Simulation summary

At the r2SCAN+rVV10 level, C10H6Te2 [P-1, No. 2] shows an average Bader volume of C of 11.4 Å³, an average Bader volume of H of 6.2 Å³ and an average Bader volume of Te of 36.6 Å³. At the r2SCAN+rVV10 level, thallium neptunium selenide (Tl4NpSe4) [C2/m, No. 12] shows an average Bader volume of Tl of 31.2 Å³, an average Bader volume of Np of 20.6 Å³ and an average Bader volume of Se of 31.6 Å³.